r2SCAN+U run on orthorhombic ZnNiMnO4 (Imma) finished: density = 5.67 g/cm³, energy above competing phases = 20 meV/atom
DFT (r2SCAN) run on monoclinic Li2HgAl2S5 (Cm) finished: shear modulus = 21 GPa, Young's modulus = 56 GPa
r2SCAN+rVV10 run on tetragonal MgAlTe2I (I-42d) finished: volume = 34 Å³ per atom
r2SCAN+rVV10 run on hexagonal CsInB2N2 (P-6m2) finished: volume = 23 Å³ per atom
r2SCAN+rVV10 run on monoclinic NaTl2Cd(PO4)3 (C2/c) finished: volume = 13 Å³ per atom
DFT (r2SCAN) run on triclinic Sc2HfO5 (P-1) finished: calculated band gap = 4.5 eV
DFT (r2SCAN) run on tetragonal Y5Ni2Sn (I4/mcm) finished: formation energy = -0.5 eV per atom
r2SCANh run on β-ferric molybdate finished: magnetic moment = 0.0 μB per atom
DFT (r2SCAN) run on trigonal GaRe2O6 (P-31m), (10-11) surface plane finished: surface energy = 0.8 J/m²
DFT-PBEsol run on rhombohedral WRuPd (R-3m) finished: volume = 14 Å³ per atom
DFT (r2SCAN) run on orthorhombic BaLa6Al2ThN6 (Amm2) finished: formation energy = -1.2 eV per atom
DFT (r2SCAN) run on tetragonal ScVRu2 (P4/mmm), (111) surface plane finished: work function = 4.1 eV